| Crystal | Space group | Functional | Optical dielectric constant calculated with r2SCAN |
|---|---|---|---|
| vacancy-ordered double perovskite Cs$_2$TeI$_6$ | - | DFT-r2SCAN | 5.22 |
| ThNBr | P4/nmm | DFT-r2SCAN | 5.85 |
| TiCdLi$_2$O$_4$ | No. 121 | DFT-r2SCAN | 3.63 |
| ordered GeI$_{0.5}$Cl$_{1.5}$ | No. 8 | DFT-r2SCAN | 4.50 |
| HfCs$_2$I$_6$ | No. 164 | DFT-r2SCAN | 4.10 |
| K2ZnF4 | I4/mmm | DFT-r2SCAN | 2.10 |
| Ag2PtBr6 | P-31m | DFT-r2SCAN | 10.68 |
| LuAl3(BO3)4 | R32 | DFT-r2SCAN | 3.08 |